trigonal KNiRhCl6 [P312], neutral Cl interstitial (Cl_i), 27-atom cell, from the pure elements | DFT (r2SCAN) | energy of formation 0.98 eV
tetragonal NbPd14Al [P4/mmm], neutral Pd vacancy defect (Vac_Pd) (site 2 of 5), 32-atom cell, from the pure elements | DFT-PBEsol | energy of formation 1.47 eV
cubic Cs3SO4F [P-43m], neutral H interstitial defect (H_i), 36-atom cell, from the pure elements | r2SCAN+rVV10 (remark: doubtful: it includes the strain energy of another functional's geometry) | energy of formation 2.43 eV
monoclinic Rh2CuAl8 [C2/m], neutral Rh vacancy defect (Vac_Rh), 33-atom cell, from the pure elements | DFT (r2SCAN) | energy of formation 3.79 eV
cubic NaInGe [F-43m], neutral In vacancy defect (Vac_In), 24-atom cell, from the pure elements | DFT (r2SCAN) | energy of formation 2.42 eV
hexagonal SrCo2Zn3 [P6/mmm], neutral Co vacancy defect (Vac_Co), 36-atom cell, from the pure elements | PET-OMat-S (machine-learned potential) | energy of formation 0.00 eV
rhombohedral Ta2V3W [R-3m], neutral antisite Ta on the W sublattice (Ta_W), 24-atom cell, from the pure elements | r2SCAN+D3(BJ)-ATM | energy of formation 0.70 eV
tetragonal Ti3RuPd4 [P4/mmm], neutral antisite Ti on the Ru sublattice (Ti_Ru), 32-atom cell, from the pure elements | DFT-PBEsol | energy of formation 1.26 eV
triclinic YAg9Bi2 [P-1], neutral Bi vacancy defect (Vac_Bi), 36-atom cell, from the pure elements | hybrid DFT (HSE06) (remark: doubtful: it includes the strain energy of another functional's geometry) | energy of formation 0.91 eV
triclinic ordered TiMo4Ge1.5Si1.5 [P1], neutral Ge vacancy defect (Vac_Ge) (next to 2 Ge and 8 Mo), 32-atom cell, from the pure elements | DFT-PBEsol (remark: doubtful: it relaxed to a cell whose proportions differ from the given one's by over 8%) | energy of formation 1.02 eV
HfZrBi [I4mm], neutral Zr vacancy, 27-atom cell, from the pure elements | DFT (r2SCAN) | energy of formation 1.82 eV
monoclinic Mg3Ga2GeO8 [Cm], neutral O vacancy defect (Vac_O) (site 8 of 8), 28-atom cell, from the pure elements | hybrid DFT (HSE06) (remark: doubtful: it includes the strain energy of another functional's geometry) | energy of formation 6.09 eV
orthorhombic ordered Ag7Sn0.5Ge0.5 [Amm2], neutral antisite Sn on the Ag sublattice (Sn_Ag) (site 4 of 7), 32-atom cell, from the pure elements | DFT (r2SCAN) | energy of formation 0.21 eV
Sc3HfSn2C2 [P3m1], neutral Sc vacancy (site 3 of 3), 32-atom cell, from the pure elements | r2SCAN+SOC (remark: doubtful: it includes the strain energy of another functional's geometry) | energy of formation 5.10 eV
hexagonal Ti6GaSi [P-6m2], neutral Ti vacancy defect (Vac_Ti) (site 2 of 2), 24-atom cell, from the pure elements | DFT-PBEsol | energy of formation 1.80 eV
trigonal CaCoTeO6 [P312], neutral Li interstitial defect (Li_i), 27-atom cell, from the pure elements | r2SCAN+rVV10 (remark: doubtful: the run may have ended in a false, metastable or unconverged electronic or spin state) | energy of formation -3.91 eV